OFR2 gives ScYAsSb [#160] an E<sub>form</sub> of -1.4 eV/atom.
DFT (PBEsol) gives Co3Au2AgPb2 [Amm2] an E<sub>form</sub> of 0.4 eV/atom.
optB88-vdW predicts that SnMoSSe<sub>3</sub> [#6] (remark: doubtful: it includes the strain energy of another functional's geometry) has an E<sub>form</sub> of -0.4 eV/atom.
DFT (PBEsol) gives TiNb2Ge [Cmcm] an E<sub>form</sub> of -0.3 eV/atom.
MS0 gives WHfSiGe<sub>3</sub> [#5] (remark: doubtful: it includes the strain energy of another functional's geometry) an E<sub>form</sub> of -0.2 eV/atom.
MACE-MPA-0 (machine-learned potential) gives GeTe2 [I4/mcm] an E<sub>form</sub> of 0.0 eV/atom.
DFT (PBEsol) gives HgGeTeO<sub>6</sub> [#149] an E<sub>form</sub> of -1.2 eV/atom.
HSE06 hybrid DFT predicts that Cd<sub>2</sub>STe [#160] (R3m order with 12% unlike pairs) has an E<sub>form</sub> of -0.6 eV/atom.
RPA@r2SCAN predicts that KNbS<sub>3</sub> [#38] (remark: doubtful: it includes the strain energy of another functional's geometry) has an E<sub>form</sub> of -1.2 eV/atom.
SevenNet-0 (machine-learned potential) predicts that CuInSn [#160] has an E<sub>form</sub> of 0.1 eV/atom.
MACE-MPA-0 (machine-learned potential) predicts that Sr2CdZnO2Te2 [P3m1] has an E<sub>form</sub> of -1.6 eV/atom.
DFT-LDA gives C<sub>18</sub>H<sub>16</sub>Se<sub>2</sub> [#14] (remark: doubtful: it includes the strain energy of another functional's geometry) an E<sub>form</sub> of 0.0 eV/atom.
DFT-LDA predicts that Ga<sub>3</sub>Al<sub>3</sub>N<sub>4</sub>Sb<sub>2</sub> [#156] (remark: doubtful: it includes the strain energy of another functional's geometry) has an E<sub>form</sub> of -0.7 eV/atom.
r2SCAN meta-GGA gives MgIn<sub>2</sub>SnAs<sub>4</sub> [#39] an E<sub>form</sub> of -0.4 eV/atom.
rev-vdW-DF2 gives ZrV2SnSe8 [P-3m1] (spins ferromagnetic) an E<sub>form</sub> of -0.7 eV/atom.
DFT (PBEsol) predicts that Pb3S4 [Pbam] has an E<sub>form</sub> of -0.3 eV/atom.
MACE-MPA-0 (machine-learned potential) gives MgLi<sub>2</sub>TiS<sub>4</sub> [#121] an E<sub>form</sub> of -1.3 eV/atom.
HSE06 hybrid DFT gives Pb<sub>2</sub>FeNbO<sub>6</sub> [#225] (remark: not the ground state) an E<sub>form</sub> of -1.9 eV/atom.
DFT (PBEsol) gives NiAg<sub>2</sub>Cu<sub>2</sub>Ir<sub>2</sub> [#1] (P1 order with 46% unlike pairs) an E<sub>form</sub> of 0.2 eV/atom.
r2SCAN meta-GGA predicts that SnC [#187] has an E<sub>form</sub> of 1.6 eV/atom.
PET-MAD-S 1.6 (machine-learned potential) predicts that Cu<sub>2</sub>GeSSe<sub>2</sub> [#36] has an E<sub>form</sub> of -0.3 eV/atom.
rev-vdW-DF2 predicts that Ge<sub>2</sub>Sb<sub>2</sub>Se<sub>5</sub> [#164] (P-3m1 order with 43% unlike pairs) has an E<sub>form</sub> of -0.2 eV/atom.
HSE06 hybrid DFT gives Cr2TaNb2N5 [P1] (remark: doubtful: it includes the strain energy of another functional's geometry) an E<sub>form</sub> of -0.8 eV/atom.
PET-OMat-S (machine-learned potential) predicts that Zn6S3SeTe2 [Cm] has an E<sub>form</sub> of -0.6 eV/atom.
r2SCAN-L gives Hf<sub>2</sub>TaZrS<sub>8</sub> [#156] (remark: doubtful: it includes the strain energy of another functional's geometry) an E<sub>form</sub> of -1.6 eV/atom.
PET-OMAD-S (machine-learned potential) gives Ir2CuAl4 [R-3m] an E<sub>form</sub> of -0.7 eV/atom.
DFT-LDA predicts that In3GaTeSe3 [Pm] (Pm order with 39% unlike pairs) (remark: doubtful: it includes the strain energy of another functional's geometry) has an E<sub>form</sub> of -0.4 eV/atom.
SevenNet-l3i5 (machine-learned potential) predicts that Au2Cu3 [R-3m] has an E<sub>form</sub> of 0.0 eV/atom.
rev-vdW-DF2 predicts that Sb<sub>3</sub>Te<sub>4</sub> [#166] has an E<sub>form</sub> of -0.1 eV/atom.
PET-OMat-S (machine-learned potential) predicts that TiZrRb4P4 [I222, #23] has an E<sub>form</sub> of -0.7 eV/atom.
HSE06 hybrid DFT gives InPtAu<sub>6</sub> [#139] (remark: doubtful: it includes the strain energy of another functional's geometry) an E<sub>form</sub> of -0.1 eV/atom.
DFT (PBEsol) gives CuZrF<sub>6</sub> [#87] an E<sub>form</sub> of -2.9 eV/atom.